Calculations on a free-standing (110) slab, 1.17 nm thick, of cubic columbium (Nb) (space group Im-3m, cubic) (5 atomic layers, with 6.4 O atoms/nm² adsorbed in an ordered layer on the top face) with RPBE on rescaled r2SCAN geometries (remark: not checked against measurements) yield an adsorption energy per O atom (against ½ O2, negative if bound, without zero-point energy) of -4.12 eV.

With r²SCAN, we obtain for a free-standing (11-20) slab, 0.68 nm thick, of hexagonal elemental ruthenium (Ru) (space group P63/mmc, hexagonal) (5 atomic layers, with 5 O atoms/nm² adsorbed in an ordered layer on the top face) (remark: not checked against measurements; magnetic here, unlike the bulk, perhaps spuriously) an adsorption energy per O atom (against ½ O2, negative if bound, without zero-point energy) of -2.60 eV.